Relaxed structures from a DFT study of an O vacancy holding one H in amorphous In-Ga oxide (In:Ga = 3:1)

They can include metastable forms and reference structures, such as a clean host or a free molecule. Learned potentials proposed many of the starting structures, and made any amorphous part.

A periodic cell (Ga18HIn54O107, charge +1), relaxed in r2SCAN:
180
Lattice="13.3577 0 0 0 13.3577 0 0 0 13.3577" pbc="T T T"
O 2.089 0.088 0.031
O 8.785 2.255 0.006
In 0.035 4.726 0.085
In 8.28 6.732 0.08
Ga 11.736 10.383 0.082
In 1.016 8.746 0.185
O 11.689 5.919 0.446
O 11.811 8.546 0.394
O 8.277 8.739 0.499
O 0.175 10.644 0.472
O 2.841 9.89 0.618
O 11.836 3.057 0.673
O 6.407 6.015 0.75
Ga 11.438 13.214 0.849
In 10.18 4.444 0.979
O 10.676 11.528 1.012
O 3.634 2.411 1.105
In 1.386 1.896 1.324
Ga 4.392 9.074 1.27
O 13.126 0.294 1.357
In 1.241 12.112 1.528
O 6.576 3.013 1.551
In 6.481 11.887 1.6
O 1.314 4.374 1.704
O 4.769 13.019 1.707
O 1.166 7.6 1.849
In 2.696 6.04 1.919
In 8.281 1.851 1.969
O 9.452 6.267 1.959
O 10.328 0.592 2.164
In 11.453 7.191 2.215
O 4.2 7.532 2.212
O 5.502 10.154 2.184
Ga 4.933 3.021 2.338
Ga 8.38 9.025 2.259
O 7.704 13.339 2.529
O 9.577 3.348 2.689
O 2.165 0.369 2.841
In 11.474 2.229 2.81
O 4.417 4.738 2.822
In 5.894 6.343 2.839
O 8.02 10.738 2.779
In 9.644 12.071 2.977
O 0.143 2.353 3.136
O 9.887 8.511 3.224
O 0.914 10.881 3.289
O 12.095 5.457 3.383
O 7.164 8.057 3.374
In 1.093 8.781 3.493
In 4.142 0.186 3.625
In 0.546 4.348 3.708
O 4.939 2.095 3.946
O 11.179 11.025 3.853
O 1.972 5.908 3.98
O 12.499 8.134 3.952
In 6.287 10.112 4.138
O 7.484 5.259 4.241
In 8.813 6.849 4.191
Ga 7.255 0.113 4.386
Ga 12.889 11.43 4.402
O 5.772 12.364 4.4
O 7.546 1.95 4.524
O 12.865 13.222 4.54
In 1.248 1.065 4.639
O 10.744 2.249 4.774
O 2.09 3.13 4.841
In 3.499 4.769 4.794
O 4.34 9.903 4.847
In 9 3.51 4.92
O 4.883 6.521 4.941
O 8.75 12.575 4.91
In 10.921 9.283 4.996
In 12.344 6.403 5.291
O 1.922 8.58 5.285
Ga 6.09 2.606 5.607
O 10.444 7.252 5.609
O 3.08 13.316 5.552
In 3.85 8.082 5.825
O 7.52 10.109 5.81
In 11.623 0.829 5.932
O 13.104 4.555 5.916
O 12.77 10.324 5.933
O 4.875 3.955 6.098
In 3.903 11.377 6.144
O 10.124 4.679 6.255
In 6.329 5.628 6.263
O 7.809 7.135 6.434
Ga 8.832 11.471 6.387
O 0.295 1.557 6.491
O 7.439 3.769 6.569
O 5.786 1.128 6.665
O 10.066 10.127 6.705
In 1.356 3.367 6.84
O 10.52 12.732 6.917
In 0.956 9.283 6.981
Ga 7.149 8.806 7.058
O 2.409 5.194 7.203
O 13.3 7.291 7.187
O 5.308 8.753 7.219
In 11.709 3.899 7.405
In 9.525 6.283 7.447
O 2.268 10.858 7.371
In 3.812 0.808 7.45
O 4.998 12.265 7.639
O 11.162 1.937 7.738
O 2.682 7.966 7.761
In 11.614 11.123 7.796
O 7.955 12.109 7.939
Ga 6.733 0.202 8.018
O 2.93 2.549 7.969
O 13.248 12.552 7.965
O 5.248 6.061 8.104
Ga 1.518 6.542 8.059
O 8.12 1.476 8.277
In 4.104 4.307 8.262
In 9.766 0.353 8.647
O 0.133 3.31 8.618
O 10.077 7.891 8.629
Ga 1.475 11.926 8.63
In 12.984 1.157 8.691
In 7.645 3.468 8.755
O 11.459 5.497 8.764
O 7.675 9.044 8.77
O 12.982 9.722 8.758
O 5.613 3.13 8.963
In 12.054 7.603 8.951
In 4.508 7.91 8.987
O 2.796 13.16 9.1
O 8.724 5.228 9.205
O 10.084 11.479 9.443
Ga 8.359 10.628 9.526
In 4.757 11.727 9.642
O 5.894 0.277 9.725
O 11.453 0.333 9.873
O 4.148 9.758 9.963
In 8.74 7.712 10.233
O 2.947 4.378 10.358
O 6.72 11.095 10.409
O 1.084 11.582 10.425
In 1.036 3.506 10.49
H 3.215 5.335 10.537
In 10.448 4.833 10.572
O 0.491 1.446 10.685
O 3.751 6.889 10.719
In 1.517 7.131 10.734
Ga 13.301 10.089 10.671
In 5.451 2.171 10.762
O 7.568 2.813 10.904
O 10.393 2.784 10.868
O 12.558 8.255 10.861
O 8.975 0.058 11.021
Ga 10.819 12.407 11.028
O 8.839 9.618 11.095
In 2.096 0.063 11.198
O 12.598 4.218 11.424
O 10.332 6.737 11.444
O 1.546 9.147 11.508
In 7.018 12.832 11.535
O 3.526 1.754 11.572
Ga 8.995 1.838 11.588
O 7.127 7.323 11.613
O 11.832 10.91 11.634
O 3.906 12.127 11.643
In 3.464 10.059 11.904
In 12.094 2.128 11.953
O 5.33 4.153 12.018
In 7.078 9.548 12.229
In 5.114 6.523 12.401
Ga 11.895 7.246 12.358
O 11.235 0.308 12.471
O 6.084 1.036 12.527
O 0.494 6.707 12.541
O 1.311 3.112 12.738
In 3.38 3.693 12.712
O 8.862 4.864 12.761
O 5.072 8.816 12.844
In 7.109 3.689 12.977
O 7.067 11.464 13.087
In 4.196 0.518 13.298
O 3.321 5.72 13.286

A periodic cell (Ga18HIn54O107, charge +1), relaxed in HSE06:
180
Lattice="13.3577 0 0 0 13.3577 0 0 0 13.3577" pbc="T T T"
In 0.05 4.741 0.097
Ga 11.712 10.366 0.058
In 8.174 6.703 0.228
In 1.045 8.767 0.157
O 11.747 8.541 0.394
O 0.153 10.618 0.435
O 11.709 5.927 0.48
O 8.233 8.711 0.567
O 2.841 9.974 0.588
O 11.831 3.084 0.678
Ga 11.476 13.211 0.824
O 6.29 6.126 0.856
In 10.203 4.484 1.019
O 10.682 11.542 0.981
O 3.649 2.418 1.111
O 13.185 0.244 1.292
In 1.388 1.83 1.302
Ga 4.37 9.136 1.274
O 6.593 2.988 1.54
In 1.284 12.053 1.468
In 6.493 11.891 1.588
O 1.304 4.468 1.709
O 4.795 13.031 1.693
O 1.173 7.659 1.833
In 8.325 1.854 1.914
In 2.673 6.082 1.92
O 9.47 6.278 2.024
O 10.389 0.588 2.152
In 11.453 7.21 2.226
O 4.108 7.622 2.249
O 5.499 10.179 2.216
Ga 4.956 3.054 2.337
Ga 8.349 9.038 2.317
O 7.738 0.006 2.478
O 9.588 3.33 2.679
O 2.183 0.369 2.812
In 11.468 2.241 2.835
O 4.422 4.764 2.827
O 8.015 10.765 2.776
In 5.792 6.459 2.884
In 9.675 12.066 2.939
O 0.146 2.364 3.082
O 9.867 8.523 3.255
O 0.918 10.878 3.252
O 12.111 5.473 3.393
O 7.153 8.061 3.429
In 1.091 8.789 3.497
In 4.159 0.213 3.607
In 0.554 4.361 3.688
O 11.196 11.007 3.804
O 4.948 2.112 3.937
O 12.503 8.137 3.944
O 1.976 5.925 3.991
In 8.821 6.844 4.196
In 6.269 10.213 4.178
Ga 7.304 0.135 4.333
O 7.564 5.227 4.316
Ga 12.891 11.431 4.364
O 5.808 12.421 4.352
O 12.877 13.22 4.515
In 1.248 1.078 4.595
O 7.541 1.948 4.61
O 10.745 2.26 4.791
O 2.074 3.154 4.814
In 3.495 4.77 4.772
O 8.781 12.565 4.836
O 4.886 6.543 4.947
O 4.346 9.947 4.898
In 8.978 3.519 4.951
In 10.922 9.295 4.986
In 12.36 6.412 5.284
O 1.939 8.64 5.28
O 3.063 13.321 5.511
Ga 6.07 2.607 5.645
O 10.47 7.252 5.607
In 3.857 8.109 5.832
In 11.66 0.826 5.922
O 13.109 4.567 5.906
O 7.482 10.15 5.852
O 12.755 10.319 5.896
O 4.879 3.992 6.066
In 3.738 11.381 6.148
In 6.355 5.636 6.247
O 10.098 4.668 6.296
O 0.315 1.562 6.441
O 7.829 7.144 6.436
Ga 8.813 11.52 6.357
O 7.407 3.782 6.635
O 5.715 1.171 6.745
O 10.034 10.147 6.667
In 1.36 3.363 6.823
O 10.524 12.733 6.863
In 0.909 9.267 6.967
Ga 7.162 8.804 7.072
O 2.396 5.187 7.239
O 13.304 7.298 7.193
O 5.329 8.694 7.227
In 11.721 3.873 7.35
In 9.551 6.316 7.428
O 2.164 10.851 7.394
In 3.733 0.776 7.47
O 11.194 1.926 7.714
O 2.699 7.957 7.747
O 4.776 12.246 7.675
In 11.571 11.116 7.769
O 7.966 12.345 7.802
O 2.975 2.587 7.89
O 13.153 12.551 7.93
Ga 6.787 0.396 8.046
O 5.289 6.022 8.107
Ga 1.522 6.552 8.064
In 4.128 4.296 8.216
O 8.171 1.618 8.379
In 9.737 0.34 8.561
O 0.145 3.262 8.604
Ga 1.375 11.95 8.617
In 12.978 1.138 8.712
O 11.525 5.48 8.708
O 10.083 7.853 8.687
O 12.929 9.718 8.738
In 7.628 3.581 8.813
O 7.699 8.957 8.794
O 2.454 0.029 9.015
O 5.619 3.176 9.034
In 12.058 7.614 8.968
In 4.517 7.836 8.977
O 8.756 5.314 9.259
O 10.045 11.409 9.436
Ga 8.492 10.405 9.649
In 4.958 11.585 9.598
O 5.927 0.249 9.717
O 11.394 0.288 9.796
O 4.301 9.661 9.986
In 8.712 7.482 10.274
O 2.922 4.331 10.424
O 6.875 11.063 10.396
O 1.046 11.564 10.407
In 1.039 3.466 10.467
In 10.626 4.8 10.496
H 3.184 5.292 10.552
O 0.444 1.449 10.731
O 3.743 6.833 10.714
In 1.528 7.126 10.738
Ga 13.266 10.091 10.654
In 5.451 2.142 10.768
O 7.58 2.822 10.921
O 10.453 2.799 10.903
O 12.557 8.278 10.873
O 8.994 0.045 11.042
Ga 10.806 12.43 11.013
In 2.116 0.049 11.153
O 8.853 9.383 11.174
O 12.667 4.227 11.427
O 10.411 6.628 11.418
O 3.91 12.083 11.45
Ga 9.033 1.837 11.541
O 1.582 9.135 11.491
In 7.06 12.805 11.53
O 3.533 1.741 11.581
O 11.791 10.918 11.618
O 7.087 7.238 11.686
In 3.48 10.06 11.856
In 12.134 2.156 12.029
O 5.327 4.128 12.079
In 7.079 9.47 12.276
In 5.087 6.497 12.421
Ga 11.898 7.244 12.371
O 11.273 0.324 12.451
O 6.082 0.989 12.495
O 0.491 6.726 12.54
In 3.36 3.689 12.726
O 1.293 3.057 12.82
O 8.783 4.873 12.921
O 5.048 8.828 12.861
In 7.12 3.609 12.955
O 7.01 11.418 13.065
O 2.153 0.011 13.342
In 4.208 0.555 13.312
O 8.782 2.197 13.316
O 3.308 5.71 13.302
